Computed values

| Crystal | System | Method | Remark | Result |
|---|---|---|---|---|
| polar Pca2₁ phase of Hf$_{0.5}$Zr$_{0.5}$O$_2$ with 6.25 cat.% Gd and compensating vacancies on 1.56% of O sites | film orientation (111), biaxial strain -2%, one Hf$_{15}$Zr$_{15}$Gd$_2$O$_{63}$ SQS, switching path: uniform, via Pbcm, oxygen through the cation planes | r2SCAN+rVV10 | - | mean travel of the anions relative to the cations 0.670 Å; effective charge of an anion over its travel -2.02 e |
| gas-phase dissociation GeH3(SMe)⁺ → GeH3⁺ + SMe | - | ωB97M-V//ωB97X-D3(BJ) | not checked against measurements | dissociation energy at 0 K 2.31 eV |
| gas-phase ion-pair formation e⁻ + GeCl2(OEt) → GeCl(OEt)⁺ + Cl⁻ + e⁻ | - | r2SCAN-D4//ωB97X-D3(BJ) | not checked against measurements | thermochemical threshold energy at 0 K 7.79 eV |
| gas-phase dissociative ionization e⁻ + SiH2MeCl → SiH2Cl + CH3⁺ + 2 e⁻ | - | CCSD(T)//ωB97X-D3(BJ) | not checked against measurements | thermochemical threshold energy at 0 K 13.68 eV |
| amorphous phase of In-Ga-Zn-O with 2:1:2 cation stoichiometry | O atom (bonded to 1 In, 1 Ga and 2 Zn at 1.86 to 2.19 Å), defect-free, melt-quenched sample 3 | HSE06 on r2SCAN geometries | such values missed their lab check; a learned potential made the glass | quadrupole coupling C_Q of ¹⁷O 2.82 MHz |
| hydroxylated monoclinic HfO$_2$($\bar{1}$11) surface (2.3 terminal OH/nm², 2.3 bridging OH/nm²) | Br atom (in Br3Hf; bonded to Hf, and to Hf of the surface; Br-Hf 2.66 Å, Br-surface Hf 2.87 Å) of the adsorbed product of the step O-H* + HfBr4 → O-HfBr3* + HBr, at a coverage of 0.76/nm² | HSE06 ΔSCF on r2SCAN+rVV10 geometries | its lab check passed, but had no case like this; the product may have lower forms | core-level Br 3d5/2 binding energy (from the vacuum level of the adsorbate-free surface, calibrated to one measured line) 74.13 eV |
| amorphous Ga2O3 | Ga atom (bonded to 5 O at 1.83 to 2.22 Å), defect-free, quenched sample 2 | LAK on r2SCAN geometries | such values missed their lab check; a learned potential made the glass | quadrupole coupling C_Q of ⁷¹Ga 15.7 MHz |
| amorphous Si3N4 with 4.3 NH2 and 4.3 NH per nm² | reaction [C5H7O2]* + Ru(EtCp)(dmpd) → dmpd* + [C5H7O2]Ru(EtCp) (Ru(EtCp)(dmpd) = (2,4-dimethylpentadienyl)(ethylcyclopentadienyl)ruthenium) at a full inhibitor layer of acetylacetone (enol) (bound by Hacac + NH2* → C5H7O2* + NH3; 3.4 per nm²), 1.16 nm² cell | r2SCAN+rVV10 | not checked against measurements; a structure isn't fully relaxed; from a constrained structure, not a true saddle; its edge-sharing tetrahedra may be unusually reactive; one patch of a glass that a learned potential made; the slab has a lower form | transition-state energy (relative to the separated reactants) 7.51 eV; activation barrier (from the adsorbed state) 8.26 eV |
| PH$_3$ adsorbate on bixbyite Y$_2$O$_3$(111) bearing 3.1 bridging F per nm² from fluorination | molecular adsorption, coverage 0.52 nm⁻² | ωB97M-V//r2SCAN+rVV10 | not checked against measurements | adsorption energy (negative if bound) -0.58 eV |
| amorphous phase of In-Ga-Zn-O with 10:1:1 cation stoichiometry | In atom (bonded to 4 O at 2.01 to 2.10 Å), defect-free, melt-quenched sample 4 | LAK on r2SCAN geometries | such values missed their lab check, which had only other elements; a learned potential made the glass | quadrupole coupling C_Q of ¹¹⁵In 329 MHz |
| CF adsorbed on the Rh(211) surface | - | rev-vdW-DF2 | - | net Bader charge on the adsorbate -0.33 e; work function change on adsorption (one adsorbate per 1.07 nm²) 0.14 eV; highest harmonic wavenumber of the adsorbate 1081 cm-1 |
| the aqueous cleavage of the Ga-N bond of GaCl2(H2O)-NH2 (a cluster model of GaN) by HCl | 3 further explicit waters, etchant at 1 mol/L, its parts already together, a path on which the metal first binds the new group | ωB97M-V/SMD//B3LYP-D4 | this method missed its lab check; includes the metal's uptake of water; the metal may hold too few waters | electronic energy of the reactant complex relative to the separated reactants -61.0 kJ/mol; electronic energy of the first transition state relative to the separated reactants (Ga-Cl forms) -45.8 kJ/mol; electronic energy of the intermediate relative to the separated reactants (with the bond whole and a new group other than water on the metal) -69.0 kJ/mol; electronic energy of the second transition state relative to the separated reactants (Ga-N breaks and H transfer) -14.3 kJ/mol; electronic energy of the product complex relative to the separated reactants -82.0 kJ/mol |